The Si–vacancy complex (Si(Sb)–Va(Sb)) in zinc blende GaSb was studied in HSE (remark: Si_Sb–v_Sb(-2) can rearrange into a lower defect; the host may rearrange around Si_Sb–v_Sb(-2); Si_Sb–v_Sb can rearrange into a lower defect), where its transition level above valence band (0/-2) equals 0.59 eV and its transition level below conduction band (0/-2) equals 0.17 eV. The N–vacancy complex (N(B)–Va(B)) in h-BN was studied in PBE0, where its transition level above valence band (+1/0) equals 2.24 eV, its transition level above valence band (0/-1) equals 3.70 eV and its transition level above valence band (-1/-2) equals 4.29 eV. Within r²SCAN, Cl on O's site next to N on O's site in monoclinic ZrO2 [P21/c] (remark: the host may rearrange around Cl_O–N_O(+2)) is found to have a transition level above valence band (+3/+2) of 1.05 eV and a transition level above valence band (+2/0) of 1.10 eV. F on O's site next to Nb on Ti's site in rutile TiO2 [P42/mnm] was studied in HSE (remark: sensitive to the host's soft mode), where its transition level above valence band (+2/+1) equals 3.04 eV, its transition level below conduction band (+2/+1) equals 0.34 eV, its transition level above valence band (+1/0) equals 3.18 eV and its transition level below conduction band (+1/0) equals 0.20 eV. Within r²SCAN, Al on Hf's site next to Al on Hf's site in HfZrO4 [Pc] (an ordered alloy) (remark: the host may rearrange around Al_Hf–Al_Hf(0)) is found to have a transition level above valence band (0/-2) of 0.83 eV. Within HSE, a vacant S site in P-Cu₂MoS₄ is found to have a transition level above valence band (+1/0) of 0.31 eV and a transition level below conduction band (+1/0) of 1.52 eV. Gd incorporated on the Ag sublattice in AgIn₂AsS₂ [I4̄m2] was studied in r2SCAN+rVV10 with HSE06 band edges (remark: further charges may be stable; 4f levels left out), where its transition level above valence band (+2/+1) equals 0.76 eV, its transition level below conduction band (+2/+1) equals 0.04 eV, its transition level above valence band (+1/0) equals 0.79 eV and its transition level below conduction band (+1/0) equals 0.01 eV. Mg incorporated on the Be sublattice in SiS2-type BeCl₂ was studied in r2SCAN+rVV10 with HSE06 band edges, where its transition level above valence band (+1/0) equals 1.18 eV, its transition level below conduction band (+1/0) equals 6.67 eV, its transition level above valence band (0/-1) equals 7.54 eV and its transition level below conduction band (0/-1) equals 0.31 eV. Interstitial H in Sr₂V₂O₇ [C2/m] was studied in DD-RSH-CAM, where its transition level above valence band (+1/0) equals 3.41 eV and its transition level below conduction band (+1/0) equals 3.64 eV. Within r2SCAN with HSE06 band edges, Al on Zn's site in Sr9Cu2Zn4O14 [C2/m] (site 4i at 0.39 0 0.8) is found to have a transition level above valence band (+1/-1) of 3.32 eV and a transition level below conduction band (+1/-1) of 0.31 eV. A vacant S site in Al₅As₃S₃ [Pmm2] (Wyckoff position 2h (0.5, 0.34, 0.27)) was studied in DD-RSH-CAM, where its transition level above valence band (+2/0) equals 1.12 eV, its transition level below conduction band (+2/0) equals 1.55 eV, its transition level above valence band (0/-1) equals 2.02 eV, its transition level below conduction band (0/-1) equals 0.65 eV, its transition level above valence band (-1/-2) equals 2.39 eV and its transition level below conduction band (-1/-2) equals 0.28 eV. Within r2SCAN with HSE06 band edges, Ga vacancy in InGa7As8 [F-43m] (site 24g at 0.0 0.25 0.25) is found to have a transition level above valence band (-2/-3) of 0.70 eV and a transition level below conduction band (-2/-3) of 0.35 eV. P incorporated on the S sublattice in Na₂Cu₄S₃ [C2/m] (Wyckoff site 4i, x = 0.03, y = 0, z = 0.77) was studied in r2SCAN with HSE06 band edges, where its transition level above valence band (0/-1) equals 0.20 eV and its transition level below conduction band (0/-1) equals 0.58 eV. Within HSE, C vacancy in Al2CS [I-42d] (remark: further charges may be stable) is found to have a transition level above valence band (+2/+1) of 1.62 eV, a transition level below conduction band (+2/+1) of 0.90 eV, a transition level above valence band (+1/0) of 1.84 eV and a transition level below conduction band (+1/0) of 0.69 eV. Within r2SCAN+rVV10 with HSE06 band edges, Al on Sn's site in Sn(IO3)4 [P-1] is found to have a transition level above valence band (0/-1) of 0.85 eV and a transition level below conduction band (0/-1) of 3.36 eV. Within r2SCAN with HSE06 band edges, an Ag interstitial in Ag₅(PO₄)Se [P4/nmm] is found to have a transition level above valence band (+1/0) of 1.33 eV and a transition level below conduction band (+1/0) of 0.02 eV.